orthorhombic O8Se2VY (space group Aem2), electron transport; r2SCAN+SOC; Seebeck coefficient at room temperature and a carrier concentration of 1e+18 cm⁻³: -724 uV/K; Seebeck coefficient at room temperature and a carrier concentration of 1e+19 cm⁻³: -526 uV/K; Seebeck coefficient at room temperature and a carrier concentration of 1e+20 cm⁻³: -326 uV/K; Seebeck coefficient at room temperature and a carrier concentration of 1e+21 cm⁻³: -118 uV/K
monoclinic MgO8Zn7 (space group Cm), p-type conduction; r2SCAN+SOC; Seebeck coefficient at room temperature and a carrier concentration of 1e+18 cm⁻³: 642 uV/K; Seebeck coefficient at room temperature and a carrier concentration of 1e+19 cm⁻³: 445 uV/K; Seebeck coefficient at room temperature and a carrier concentration of 1e+20 cm⁻³: 257 uV/K; Seebeck coefficient at room temperature and a carrier concentration of 1e+21 cm⁻³: 108 uV/K
cubic Mg2O4Si (space group Fd-3m), p-type conduction; r2SCAN+SOC; Seebeck coefficient at room temperature and a carrier concentration of 1e+18 cm⁻³: 853 uV/K; Seebeck coefficient at room temperature and a carrier concentration of 1e+19 cm⁻³: 655 uV/K; Seebeck coefficient at room temperature and a carrier concentration of 1e+20 cm⁻³: 457 uV/K; Seebeck coefficient at room temperature and a carrier concentration of 1e+21 cm⁻³: 259 uV/K
monoclinic Ca3P4Si2 (space group P2_1/c), p-type conduction; HSE06+SOC; Seebeck coefficient at room temperature and a carrier concentration of 1e+18 cm⁻³: 451 uV/K; Seebeck coefficient at room temperature and a carrier concentration of 1e+19 cm⁻³: 257 uV/K; Seebeck coefficient at room temperature and a carrier concentration of 1e+20 cm⁻³: 92 uV/K; Seebeck coefficient at room temperature and a carrier concentration of 1e+21 cm⁻³: 33 uV/K
monoclinic CLa2O5 (space group C2/c), electron transport; HSE06+SOC; Seebeck coefficient at room temperature and a carrier concentration of 1e+18 cm⁻³: -576 uV/K; Seebeck coefficient at room temperature and a carrier concentration of 1e+19 cm⁻³: -379 uV/K; Seebeck coefficient at room temperature and a carrier concentration of 1e+20 cm⁻³: -193 uV/K; Seebeck coefficient at room temperature and a carrier concentration of 1e+21 cm⁻³: -56 uV/K
orthorhombic O7Ti2Y2 (space group Cmc2_1), p-type conduction; HSE06+SOC (remark: The holes are so heavy that they may hop rather than move in bands, which the calculation assumes); Seebeck coefficient at room temperature and a carrier concentration of 1e+18 cm⁻³: 752 uV/K; Seebeck coefficient at room temperature and a carrier concentration of 1e+19 cm⁻³: 554 uV/K; Seebeck coefficient at room temperature and a carrier concentration of 1e+20 cm⁻³: 357 uV/K; Seebeck coefficient at room temperature and a carrier concentration of 1e+21 cm⁻³: 174 uV/K
cubic O2Sn (space group Pa-3), p-type conduction; r2SCAN+SOC; Seebeck coefficient at room temperature and a carrier concentration of 1e+18 cm⁻³: 815 uV/K; Seebeck coefficient at room temperature and a carrier concentration of 1e+19 cm⁻³: 617 uV/K; Seebeck coefficient at room temperature and a carrier concentration of 1e+20 cm⁻³: 419 uV/K; Seebeck coefficient at room temperature and a carrier concentration of 1e+21 cm⁻³: 223 uV/K
Sb(SeO3)F (space group P21/m), electrons; r2SCAN+SOC; Seebeck coefficient at room temperature and a carrier concentration of 1e+18 cm⁻³: -660 uV/K; Seebeck coefficient at room temperature and a carrier concentration of 1e+19 cm⁻³: -462 uV/K; Seebeck coefficient at room temperature and a carrier concentration of 1e+20 cm⁻³: -268 uV/K; Seebeck coefficient at room temperature and a carrier concentration of 1e+21 cm⁻³: -100 uV/K